Simulation summary

NiLaP in No. 194 was studied in r2SCAN, where its rms displacement along one axis at 298 K (La) equals 0.080 Å, its rms displacement along one axis at 298 K (Ni) equals 0.086 Å and its rms displacement along one axis at 298 K (P) equals 0.080 Å.
Within r2SCAN+rVV10, Sr3As2 in No. 62 (calculated at 300 K) is found to have a frequency below which heat is carried (50%) of 45 cm-1 and a frequency below which heat is carried (90%) of 116 cm-1.
CB electrons in TaLiO2 in No. 194 was studied in r2SCAN + SOC, where its Seebeck coefficient at 300 K (doping 1e+18 per cm³) equals -615 μV/K, its Seebeck coefficient at 300 K (doping 1e+19 per cm³) equals -419 μV/K, its Seebeck coefficient at 300 K (doping 1e+20 per cm³) equals -236 μV/K and its Seebeck coefficient at 300 K (doping 1e+21 per cm³) equals -111 μV/K.
Within r2SCAN, Cu2C5NH4SBr in No. 7 is found to have a strongest Raman line of 1032 cm-1, a strongest Raman line percent of area of 18, a strongest Raman line efficiency of 700 ×10⁻⁹ per cm per sr, a total Raman efficiency of 3900 ×10⁻⁹ per cm per sr and a mean electronic permittivity of 4.32.
Within HSE06 + SOC, CB electrons in AgCa2Si3 in No. 69 is found to have a Seebeck coefficient at 300 K (doping 1e+18 per cm³) of -3 μV/K, a Seebeck coefficient at 300 K (doping 1e+19 per cm³) of -3 μV/K, a Seebeck coefficient at 300 K (doping 1e+20 per cm³) of -3 μV/K and a Seebeck coefficient at 300 K (doping 1e+21 per cm³) of -3 μV/K.
Within r2SCAN, In3CuPt2La3 in No. 189 is found to have a resistivity rise at 300 K of 0.34 % per K, a resistivity at 77 K of 8.6 μΩ cm, a resistivity of 8nm wire along best of three axes at 300 K of 28 μΩ cm, a current weighted mean free path at 300 K of 5.5 nm, a Drude lifetime at 300 K of 9.7 fs and an electronic thermal conductivity by Wiedemann Franz at 300 K of 18 W/(m K).
ZnFeAlO4 in Imma was studied in r2SCAN+U, where its rms displacement at 298 K (Zn, a) equals 0.071 Å, its rms displacement at 298 K (Zn, b) equals 0.068 Å, its rms displacement at 298 K (Zn, c) equals 0.068 Å, its rms displacement at 298 K (Fe, a) equals 0.059 Å, its rms displacement at 298 K (Fe, b) equals 0.066 Å and its rms displacement at 298 K (Fe, c) equals 0.064 Å.
Within r2SCAN, CsCl-type CuSc is found to have a highest phonon frequency of 247 cm-1, a mean phonon frequency of 146 cm-1, a Debye temperature of the mean phonon frequency of 280 K, a widest phonon gap of 0 cm-1, a zero point energy of 27.2 meV/atom and an isochoric specific heat at 298 K of 0.438 J/(g K).
CuGdBaTe3 in No. 63 was studied in r2SCAN+rVV10, where its rms displacement along one axis at 298 K (Ba) equals 0.122 Å, its rms displacement along one axis at 298 K (Gd) equals 0.103 Å, its rms displacement along one axis at 298 K (Cu) equals 0.140 Å and its rms displacement along one axis at 298 K (Te) equals 0.104 Å.
ZrCl3 in No. 12 was studied in r2SCAN+rVV10, where its rms displacement at 298 K (Zr, a) equals 0.113 Å, its rms displacement at 298 K (Zr, b) equals 0.101 Å, its rms displacement at 298 K (Zr, c) equals 0.134 Å, its rms displacement at 298 K (Cl, a) equals 0.143 Å, its rms displacement at 298 K (Cl, b) equals 0.129 Å and its rms displacement at 298 K (Cl, c) equals 0.146 Å.
LiVO2 in C2/m (at 300 K) was studied in r2SCAN+U, where its median speed (heat carriers along the worst direction) equals 2.8 km/s and its median lifetime (heat carriers along the worst direction) equals 5.1 ps.
ErTlS2 in No. 166 (calculated at 300 K) was studied in r2SCAN+rVV10, where its frequency below which heat is carried in 100 nm grains (50%) equals 83 cm-1 and its frequency below which heat is carried in 100 nm grains (90%) equals 197 cm-1.
Within r2SCAN+rVV10, InMnCuSe3 in No. 8 is found to have a highest mode slope of 6.3 cm-1/GPa, a highest mode Gruneisen parameter of 1.63, a least Gruneisen parameter of modes from 50 cm-1 of -1.9 and a bulk modulus of 61 GPa.
CB electrons in ZnCu2SiS4 in No. 7 was studied in r2SCAN + SOC, where its highest power factor over relaxation time (300 K) equals 12 ×10¹⁰ W/(m K² s), its highest power factor over relaxation time (600 K) equals 31 ×10¹⁰ W/(m K² s) and its highest power factor over relaxation time (900 K) equals 50 ×10¹⁰ W/(m K² s).
Free holes in DyLiO2 in No. 62 was studied in r2SCAN + SOC (remark: The holes are so heavy that they may hop rather than move in bands, which the calculation assumes), where its Seebeck coefficient at 300 K (doping 1e+18 per cm³) equals 780 μV/K, its Seebeck coefficient at 300 K (doping 1e+19 per cm³) equals 582 μV/K, its Seebeck coefficient at 300 K (doping 1e+20 per cm³) equals 385 μV/K and its Seebeck coefficient at 300 K (doping 1e+21 per cm³) equals 200 μV/K.
Within r2SCAN, Rb2Cu(H2P2O7)2·2H2O in P-1 is found to have a mean phonon frequency (Rb) of 70 cm-1, a mean phonon frequency (Cu) of 195 cm-1, a mean phonon frequency (H) of 1620 cm-1, a mean phonon frequency (P) of 632 cm-1 and a mean phonon frequency (O) of 489 cm-1.
Within HSE06, Li2SiO3 in No. 36 is found to have an electronic permittivity of 2.52, a refractive index of 1.59, a birefringence of 0.023, a reflectance below the gap of 0.051 and an electronic polarisability of 4.69 Å³ per formula unit. Experimentally, it has a refractive index of 1.604 (greatest principal value).
Free holes in Ag3PO4 in No. 31 was studied in HSE06 + SOC, where its highest power factor over relaxation time (300 K) equals 15 ×10¹⁰ W/(m K² s), its highest power factor over relaxation time (600 K) equals 25 ×10¹⁰ W/(m K² s) and its highest power factor over relaxation time (900 K) equals 29 ×10¹⁰ W/(m K² s).
Within r2SCAN+rVV10, PdK2Se2 in No. 71 is found to have a highest phonon frequency of 248 cm-1, a highest longitudinal phonon frequency at gamma of 248 cm-1, a mean phonon frequency of 130 cm-1, a Debye temperature of the mean phonon frequency of 250 K, a widest phonon gap of 19 cm-1 and a zero point energy of 24.2 meV/atom.
Free holes in Ir3DyB2 in No. 191 was studied in r2SCAN + SOC (remark: The undoped crystal's own electrons and holes change the coefficient by 10 μV/K or more up to 10²¹ per cm³ at 300 K, up to 10²¹ at 600 K and up to 10²¹ at 900 K, and the second set's often at heavier doping and lower temperature too. Those values, of which some even have their sign reversed, hang on the overlap, and on giving electrons and holes the same relaxation time. r2SCAN can close a real gap. In the DFT code and without spin-orbit coupling, HSE06 gives these bands no gap), where its Seebeck coefficient at 600 K (doping 1e+18 per cm³) equals -21 μV/K, its Seebeck coefficient at 600 K (doping 1e+19 per cm³) equals -21 μV/K, its Seebeck coefficient at 600 K (doping 1e+20 per cm³) equals -21 μV/K and its Seebeck coefficient at 600 K (doping 1e+21 per cm³) equals -20 μV/K.
CsLi2(OH)3 in P21/m was studied in r2SCAN, where its energy above hull equals 0.0 meV/atom, its cohesive energy equals 3.74 eV/atom and its density equals 3.22 g/cm³.
Within r2SCAN+rVV10, HgK4As2 in No. 166 is found to have a rms displacement along one axis at 0 K (K) of 0.070 Å, a rms displacement along one axis at 0 K (Hg) of 0.043 Å and a rms displacement along one axis at 0 K (As) of 0.053 Å.
fcc Ni (calculated at 300 K) was studied in r2SCAN, where its frequency below which heat is carried (50%) equals 174 cm-1 and its frequency below which heat is carried (90%) equals 233 cm-1.
MnYGeO5 in No. 2 was studied in r2SCAN+U, where its rms displacement at 298 K (Y, a) equals 0.070 Å, its rms displacement at 298 K (Y, b) equals 0.077 Å, its rms displacement at 298 K (Y, c) equals 0.078 Å, its rms displacement at 298 K (Mn, a) equals 0.071 Å, its rms displacement at 298 K (Mn, b) equals 0.065 Å and its rms displacement at 298 K (Mn, c) equals 0.060 Å.